Simulation summary

According to r2SCAN+rVV10, a shorted capacitor of polar (Pca21) Hf0.5Zr0.5O2 (001) between Ta-ended TaN(111) electrodes (8 cation planes thick, ordered alloy, rock-salt TaN strained to fit the film, abrupt single-domain model, polarization counted from cubic fluorite, with 1/2 N added for each outermost cation at its top interface, polarized away from the top interface) (remark: not checked against measurements; an electrode reconstructed) has an Ez in the film (+z along the out-of-plane polarization) of 4.5 MV/cm.

According to PBE0-D3(BJ)//ωB97X-D3(BJ), the gas-phase abstraction Rh(EtCp)(CO)2 + H → Rh(cyclo[C(CH2CH2)CHCHCHCH])(CO)2 + H2 (remark: the same calculation in ωB97M-V missed its lab check on transition metals' reaction enthalpies) has an enthalpy of reaction at 298 K of -6.2 kJ/mol.

At the RPBE//r2SCAN+rVV10 level, a neutral Ge atom on Al's site in clean AlAs(110) (1.36 nm² cell) (remark: r2SCAN+rVV10 missed its lab check) shows an E_seg (layer 6 → top layer), negative if favorable of -0.79 eV, a segregation energy from the sixth atomic layer to the second atomic layer, negative if favourable of -0.25 eV, an E_seg(6→3), negative = favourable of -0.26 eV and a ΔE_seg (L6 → L4), <0 favourable of -0.13 eV.

According to DFT-r2SCAN, a freestanding 1.2-nm-thick (11-20)-oriented thin film of Ni2Al3 (space group P-3m1) (6 atomic layers, 300 K, current along [1-100]) (remark: not checked against measurements) has a width-normalized ballistic conductance of 8.10 G₀/nm, a ballistic conductance normalised to cross-sectional area of 0.523 ×10¹⁵ S/m², a specific ballistic conductance (G/A) divided by its bulk value of 0.909 and an electrical conductivity normalized to the bulk value for the same constant relaxation time of 0.598.

According to r2SCAN-D4/SMD//B3LYP-D4, the aqueous cleavage of the Si-O bond of Si(OH)2-O in the ring Si(OH)2O(SiH2O)3 (a cluster model of SiO2) by HF2⁻ with NH4⁺ (3 further explicit waters, etchant at 1 mol/L, its parts already together, associative path) (remark: this method missed its lab check) has a Gibbs energy change ΔG for forming the prereaction complex from the separated reactants at 25 °C of 10.1 kJ/mol, a Gibbs energy of activation for TS1 measured from the separated reactants (Si-F formation and H transfer, 25 °C) of 37.5 kJ/mol, a ΔG(INT1, adduct) at 25 °C relative to separated reactants of 24.2 kJ/mol, a free energy of intermediate 2 (an adduct) with respect to the isolated reactants at 25 °C of 37.6 kJ/mol, a Gibbs free energy change from the isolated reactants to transition state 3 (silicon–oxygen bond scission) at 25 °C of 39.7 kJ/mol and a Gibbs energy ΔG of the post-reactive complex relative to the reactants at infinite separation (25 °C) of 4.0 kJ/mol.

At the DFT-r2SCAN level, an extra Ag atom in hydrogenated amorphous silicon carbonitride (SiCN:H) with 21% H (mean over cells' lowest sites) (remark: not checked against measurements; the glass is a bond-switching model; the guest binds to a flaw of the glass in some cells; charge or spin leaves the guest in some cells) shows a (0/-1) charge transition level above the VBM of 1.46 eV.

According to PBEsol ΔSCF on r2SCAN+rVV10 geometries, a surface Si atom (bonded to Cl and 2 Ge, and to O of the adsorbate; 2.0 Å below the adsorbate-free surface's top heavy atom) beside reacted RuO4 (split into O2Ru (on Ge and Si), O (on Ge and Si) and O (on Si)) on Si0.5Ge0.5(100)-(2×1) with the dangling bond of every dimer atom saturated by one Cl (coverage 0.82 per nm²) (remark: its lab check passed, but had no case like this; one random arrangement of the alloy; other products may be lower) has a BE(Si 2p3/2) relative to E_vac of the surface prior to adsorption (single-line experimental calibration) of 106.51 eV and a silicon 2p3/2 core-electron binding energy shift (ΔCEBE) from the same level in the substrate of 1.15 eV.

According to DFT-PBEsol, Zn randomly substituted for Rh in Rh (space group Fm-3m) (12.0 per 100 lattice sites) has a crystallographic density Dx of 12.2 g cm⁻³ and a relative volume difference from the pristine crystal with the same number of sites (uncertain by 0.5 percentage points or more) of -0.1 %.

According to HSE06 on r2SCAN geometries, Fd-3m Ge with [Be_Ge] = 1.4×10²¹ cm⁻³ (3.12% of lattice sites) (periodic array of neutral dopants, at the undoped r2SCAN lattice, no spin-orbit coupling, conduction band edge taken at L) (remark: not checked against measurements) has a M_rms·V_cell for dopant scattering of holes (q = 0.78 Å⁻¹, states 0.40 eV from Ev) of 88 eV Å³.

At the HSE06 on r2SCAN geometries level, a Zn atom (bonded to 4 O; 3.27 Å from the defect) at an O vacancy holding one H (charge +1; as H on metal; the missing O was bonded to 3 In; nearest metals In at 1.9 Å, In at 2.3 Å, In at 2.6 Å, Zn at 3.3 Å and Zn at 3.3 Å) in amorphous InZnO_x (In/Zn = 1/1) (remark: such values missed their lab check; a learned potential made the glass; includes a lasting rearrangement of the glass) shows a nuclear quadrupole coupling constant C_Q of ⁶⁷Zn of 30.3 MHz.

According to LAK on r2SCAN geometries, an O atom (bonded to 4 Zn; 2.46 Å from the defect) at an O vacancy (charge 0; the missing O was bonded to 1 Ga and 2 Zn; nearest metals Zn at 1.3 Å, Ga at 1.6 Å, Zn at 2.2 Å, Zn at 3.4 Å and Ga at 3.4 Å) in amorphous Ga-Zn oxide (Ga:Zn = 1:2) (remark: such values missed their lab check; a learned potential made the glass) has an oxygen-17 quadrupolar coupling C_Q of 3.42 MHz.

According to DFT-r2SCAN, a pair made of Sr at the Hf position and an O vacancy defect (Sr(Hf)–Vac(O)) in monoclinic HfO2 (charge -2, on the O site with 3 Hf at 2.04 to 2.14 Å) (remark: such values missed their lab check) has an initial-state ΔEB(O 1s) w.r.t. perfect crystal (avg. of 2 atoms at r = 3.3 Å from defect center, lower-valued of 2 site types at this r) of -0.84 eV, an initial-state O 1s core-level binding energy shift relative to the pristine crystal for an atom 3.3 Å from the defect center (higher value of 2 inequivalent site types at that distance) of -0.36 eV, an initial-state O 1s core-level binding energy shift relative to the pristine crystal for an atom 3.5 Å from the defect center of -0.31 eV and an initial-state O 1s core-level binding energy shift relative to the pristine crystal for an atom 3.9 Å from the defect center of -0.27 eV.

According to transition-state theory on r2SCAN+rVV10, the reaction SiH4(g) + H* → SiH3* + H2(g) (exchange with a surface group; the molecule's H atom bonds to the surface group's H atom, and the rest of the molecule stays on the surface) at a surface P atom on H-terminated InP(001)-(2×2) (one H on each dimer, 1.39 nm² cell) (remark: not checked against measurements) has a log10 of the reaction rate per free site in s⁻¹ from the gas at 1 Torr and 400 °C of -4.1, a log10 of the reaction rate per free site in s⁻¹ from the gas at 1 Torr and 550 °C of -2.5, a log10 of the reaction rate per free site in s⁻¹ from the gas at 1 Torr and 700 °C of -1.5, a log10(k/s⁻¹) from the adsorbed state at 400 °C of 2.8, a log10(k/s⁻¹) from the adsorbed state at 550 °C of 4.6 and a log10(k/s⁻¹) from the adsorbed state at 700 °C of 5.8.

According to PBE0-D3(BJ)//ωB97X-D3(BJ), the reactant adduct in the vapor-phase ligand-exchange step ScCl3 + BBr3 → ScBrCl2 + BBr2Cl (singlet) (remark: not checked against measurements) has a H(298 K) − ΣH(free reactants, 298 K) of -56.2 kJ/mol.

At the PBEsol on r2SCAN+rVV10 geometries level, a shorted FeCAP made of (111)-oriented Pca21 Hf0.5Zr0.5O2 and Ru(0001) electrodes (6 cation planes thick, ordered alloy, hcp Ru strained to fit the film, abrupt single-domain model, polarization counted from cubic fluorite, with Al in place of the metal of the electrode's first plane at its top interface, polarized toward the top interface) (remark: the same calculation in HSE06 missed its lab check) shows an n-type Schottky barrier with polarisation pointing away from the interface of 1.47 eV, an electron Schottky barrier height with polarization pointing toward the interface of 1.15 eV, a depth of the valence-band maximum below the electrode Fermi level (P away from the interface) of 2.54 eV and a Φp (P pointing toward the interface) of 2.86 eV.

At the r2SCAN+rVV10//rev-vdW-DF2 level, decomposition of adsorbed Co(PF3)4 to adsorbed Co(PF3)3 and adsorbed PF3 on the Co(0001) surface (remark: this method puts whole depositions too far uphill; a bond is so stretched that an adsorbate may be little more than its pieces; a ligand is bound by another atom than usual; its magnetic state may differ from rev-vdW-DF2's) shows a surface reaction energy ΔE, each adsorbate in its own cell of -1.83 eV.